Within r2SCAN molecular dynamics, one impact of a neutral 25 eV Xe atom on Si(100)-(2×1), with one Cl on each dimer atom (incident along the normal, on a line that passes 1.91 Å from Si 1.2 Å below the top and 0.14 Å from Si 2.5 Å below the top, slab at 0 K, depths below the host's highest atom, negative above it) (remark: one trajectory, not a mean) is found to have a distance from the impinging particle to its closest neighbor after 576.7 fs of simulation time of 2.87 Å. Within r2SCAN molecular dynamics, one impact of a neutral 25 eV Kr atom on amorphous SiO2 bearing F, in a rearranged configuration (incident at 90° to the surface plane, undeflected path 0.56 Å from F and 0.92 Å from Si, respectively 1.4 and 2.3 Å beneath the highest host atom, depth positive below that atom, target temperature 0 K) (remark: one trajectory, not a mean; a learned potential made the glass) is found to have a distance from the impinging particle to its closest neighbor after 1.3 fs of simulation time of 3.38 Å, a distance from the impinging particle to its closest neighbor after 9.8 fs of simulation time of 2.74 Å, a distance from the impinging particle to its closest neighbor after 18.5 fs of simulation time of 2.15 Å, a distance from the impinging particle to its closest neighbor after 28 fs of simulation time of 1.84 Å, a distance from the impinging particle to its closest neighbor after 41.2 fs of simulation time of 2.04 Å and a distance from the impinging particle to its closest neighbor after 57.6 fs of simulation time of 2.07 Å.